DFT results

PET-OMAD-S+D3(BJ) (machine-learned potential) run on orthorhombic CuGaPCl [No. 24], +2% (100) biaxial strain finished: V/N = 19.7 A^3/atom
MACE-MPA-0 (machine-learned potential) run on tetragonal CuZnCr4O8 [No. 119], +2.4% (100) biaxial strain finished: V/N = 11.0 A^3/atom
WC run on monoclinic ordered In0.75Ga0.25Sb0.25As0.75 [No. 6], -1.5% (001) biaxial strain finished: V/N = 27.7 A^3/atom
PW91 run on cubic MoSTe [No. 216] finished: V/N = 22.9 A^3/atom
PBE run on rhombohedral Fe3AlO6 [No. 146], uniaxial strain ∥ [0001]: -1.6% finished: V/N = 9.7 A^3/atom
r²SCAN run on CoNi2Cu2 [R3m], -1.5% biaxial strain in the (0001) plane finished: V/N = 10.7 A^3/atom
CHGNet 0.3.0+D3(BJ) (machine-learned potential) run on trigonal TiSn2S2Se4 [No. 156], uniaxial strain ∥ [11-20]: -2% finished: V/N = 22.2 A^3/atom
PBE run on hexagonal MgSc2SiO6 [No. 187], pressure: 3 GPa finished: V/N = 10.7 A^3/atom
PBE run on orthorhombic ordered Ba0.5Ca0.5HfO3 [No. 25], pressure: 2 GPa finished: V/N = 14.1 A^3/atom
LDA run on CuSn4 [Ccce], +1% biaxial strain in the (001) plane finished: V/N = 23.1 A^3/atom
PBEsol run on GdGa2AlO6 [R3], -0.75% uniaxial strain along [0001] finished: V/N = 10.3 A^3/atom
MACE-MPA-0 (machine-learned potential) run on PtNi3Si4 [P21], +4.5% uniaxial strain along [001] finished: V/N = 13.1 A^3/atom